First-principles data

Calculations on MgCdCo2Te4 (space group I-4m2) with r2SCAN meta-GGA yield a magnetic moment of 0.26 μB/atom.